Calculated properties

Formula & Symmetry & Case & Functional & Remark & ω$_{max}$(Γ) [1/cm] \\
\hline
ZnLiCsTe$_{2}$ & No. 119 & - & r2SCAN & without LO-TO splitting & 328 \\
AlB$_{2}$N$_{3}$ & No. 119 & +0.5% biaxial strain in the (001) plane & r2SCAN & without LO-TO splitting & 1120 \\
SrPd2Ga & R-3m & - & PBEsol & without LO-TO splitting & 209 \\
Ni$_{2}$YGe & No. 166 & - & PBEsol & without LO-TO splitting & 274 \\
Ru$_{2}$TiY & No. 123 & - & PET-OMat-S (machine-learned potential) & without LO-TO splitting & 289 \\
GeSi$_{4}$C & No. 8 & - & r2SCAN & without LO-TO splitting & 727 \\
Zr$_{3}$SSe$_{5}$ & No. 156 & at 4 GPa & GFN1-xTB (tight binding) & doubtful: it relaxed to a cell whose proportions differ from the given one's by over 8%; without LO-TO splitting & 274 \\
Sc3Ni2Cd & P4/mmm & - & PBEsol & without LO-TO splitting & 259 \\
VWRhPt & Pmmm & - & BEEF-vdW & without LO-TO splitting & 229 \\
Sn$_{6}$STe$_{5}$ & No. 164 & at 3 GPa & PBEsol & without LO-TO splitting & 196 \\
In$_{2}$NaBr$_{3}$ & No. 71 & - & r2SCAN & without LO-TO splitting & 155 \\
ordered Cs$_{2}$Se$_{0.5}$S$_{2.5}$ & No. 8 & on the lattice of Fr4SeS5 & r2SCAN & without LO-TO splitting & 459 \\
CuBa$_{4}$ & No. 221 & on the lattice of Ba4Pt & PBEsol & without LO-TO splitting & 126 \\
ZnMg$_{5}$Te$_{6}$ & No. 162 & - & PBEsol & without LO-TO splitting & 291 \\
In$_{7}$As$_{5}$Sb$_{2}$ & No. 119 & - & r2SCAN & without LO-TO splitting & 218 \\
RbAgCl2 & P4/nmm & - & PBEsol & without LO-TO splitting & 239 \\
CN$_{6}$O & No. 62 & at 4 GPa & rVV10 & without LO-TO splitting & 2199 \\
Sn3Pt2S8Se2 & P3m1 & -1% uniaxial strain along [11-20] & r²SCAN+D3(BJ) & without LO-TO splitting & 367 \\
AlCuNiZr & No. 216 & -0.75% biaxial strain in the (001) plane & EAM (force field) & without LO-TO splitting & 243 \\
RbBe2F5 & C2 & +1.5% shear strain between [010] and [100] & PBEsol & without LO-TO splitting & 951 \\
ReLaSi$_{2}$ & No. 63 & on the lattice of LaMnSi2 & PBEsol & without LO-TO splitting & 424 \\
B3 BeS & - & -2% biaxial strain in the (110) plane & r2SCAN & without LO-TO splitting & 592 \\
In$_{3}$SbTe$_{2}$ & No. 71 & at 2 GPa & HSE06 & without LO-TO splitting & 139 \\
Cd2SnSiBi4 & I-4 & - & PBEsol & without LO-TO splitting & 284 \\
Rb2NaCaF6 & Fm-3m & at 6 GPa & PET-OMAD-S (machine-learned potential) & without LO-TO splitting & 491 \\
MgLaScCd & F-43m & +1% uniaxial strain along [100] & r2SCAN & without LO-TO splitting & 213 \\
ZnLaAs & No. 156 & - & SevenNet-0 (machine-learned potential) & without LO-TO splitting & 186 \\
HfTeH$_{2}$ & No. 31 & - & r2SCAN & without LO-TO splitting & 1317 \\
Ga$_{2}$AlLaO$_{6}$ & No. 148 & - & r²SCAN+D3(BJ)-ATM & without LO-TO splitting & 659 \\
In$_{2}$La$_{2}$TeSe$_{3}$ & No. 6 & - & PBEsol & without LO-TO splitting & 180 \\
Ca$_{2}$Ge$_{4}$AsP$_{3}$ & No. 6 & +4.5% shear strain between [010] and [001] & r²SCAN+rVV10 & without LO-TO splitting & 315 \\
Ga$_{4}$In$_{2}$P$_{3}$Sb$_{3}$ & No. 156 & - & PET-OMat-S (machine-learned potential) & without LO-TO splitting & 331 \\